DFT (LDA) run on Ge4S2SeTe (space group Pm, monoclinic), Pm order with 67% unlike pairs (remark: doubtful: it includes the strain energy of another functional's geometry) finished: relative energy vs. the Pm ordering with 22% heteroatomic pairs = 0.088 meV atom⁻¹
DFT-r2SCAN run on SnHfSi2O8 (space group P2/m, monoclinic), Pm order with 67% unlike pairs (remark: doubtful: a label or description may not fit the structure that was computed) finished: relative energy vs. the Pm ordering with 22% heteroatomic pairs = -2.204 meV atom⁻¹